First-principles data

GaAlP2 (P3m1), P3m1 order with 12% unlike pairs by r2SCAN meta-GGA => energy per atom referenced to the P3m1-ordered phase with 38% unlike pairs -1.013 meV atom⁻¹